{"formula": "TiF4 adsorbed on Al-terminated γ-TiAl(110)", "xc": "rev-vdW-DF2", "shortest bond from adsorbate Ti to surface Ti [Å]": 2.66, "shortest bond from adsorbate Ti to surface Al [Å]": 2.83, "shortest bond from adsorbate F to surface Al [Å]": 1.86, "Ti-F bond length within the adsorbate [Å]": 2.00}